[PBEsol] ZrSi5C6 (P3m1) (remark: doubtful): hole mass (harmonic mean over directions) = 0.575 m_e